DFT results

- AcAg2BSSe3 (P1): HSE06 hybrid DFT computed E_gap 1.18 eV
- SeSnTe (P63mc), lattice fixed to that of TiSeTe: HSE06 hybrid DFT computed E_gap 0.00 eV
- Nb2O7Sc2 (C2/m): HISS (remark: doubtful) computed E_gap 0.98 eV
- TiS2 (P42/mnm): HISS (remark: doubtful) computed E_gap 0.66 eV [observed: TiS2 (1T, P-3m1): band gap = 0.17 eV]